DFT results

initially bare Si(100), with buckled dimers (p(2×2)), then modified (added F: 13.5 per nm²), recoil ejection of F from the surface, kick along the outward normal to the F atom, which has 1 F-Si bond to the surface and is outermost, 1.18 nm² cell at 0 K, one trajectory after a recoil of 7.563 eV
functional: r²SCAN molecular dynamics
restoring force F acting on the recoiling F atom at 6.35 fs: 3.80 eV/Å
restoring force F acting on the recoiling F atom at 13.66 fs: 3.36 eV/Å
restoring force F acting on the recoiling F atom at 22.48 fs: 2.65 eV/Å
restoring force F acting on the recoiling F atom at 33.31 fs: 1.54 eV/Å
restoring force F acting on the recoiling F atom at 46.34 fs: 0.91 eV/Å
restoring force F acting on the recoiling F atom at 61.37 fs: 0.51 eV/Å

initially bare TiN(100), then modified (N replaced by 3 F: 5.6 per nm²), recoil ejection of F from the surface, PKA: F with 1 F–Ti bond to the surface, depth from topmost atom: 0.02 Å, E_PKA = 8.328 eV, direction: outward normal, cell: 0.71 nm², temperature: 0 K, one trajectory
functional: r²SCAN molecular dynamics
remark: the fragment may still share charge with the slab where its flight was stopped
restoring force F acting on the recoiling F atom at 54.48 fs: 0.44 eV/Å
restoring force F acting on the recoiling F atom at 66.41 fs: 0.16 eV/Å

amorphous HfO2 with 6.7 OH per nm², then modified (OH replaced by F: 0.8 per nm²), recoil ejection of F from the surface, single trajectory, topmost F bonded to 1 surface Hf atom and given 8.367 eV of kinetic energy along the outward normal, 1.19 nm² supercell, T = 0 K
functional: r²SCAN molecular dynamics
remark: the fragment may still share charge with the slab where its flight was stopped; a learned potential made the glass
restoring force F acting on the recoiling F atom at 5.97 fs: 2.81 eV/Å
restoring force F acting on the recoiling F atom at 12.51 fs: 2.44 eV/Å
restoring force F acting on the recoiling F atom at 18.52 fs: 1.94 eV/Å
restoring force F acting on the recoiling F atom at 26.44 fs: 1.43 eV/Å
restoring force F acting on the recoiling F atom at 35.11 fs: 1.01 eV/Å
restoring force F acting on the recoiling F atom at 42.61 fs: 0.89 eV/Å

initially bare Cu(111), then modified (added F: 4.6 per nm²), recoil ejection of F from the surface, kick along the outward normal to the F atom, which has 3 F-Cu bonds to the surface and is outermost, 0.66 nm² cell at 0 K, one trajectory after a recoil of 4.279 eV
functional: r²SCAN molecular dynamics
remark: the fragment may still share charge with the slab where its flight was stopped
restoring force F acting on the recoiling F atom at 8.35 fs: 2.21 eV/Å
restoring force F acting on the recoiling F atom at 18.13 fs: 2.04 eV/Å
restoring force F acting on the recoiling F atom at 28.1 fs: 1.44 eV/Å
restoring force F acting on the recoiling F atom at 42.79 fs: 0.59 eV/Å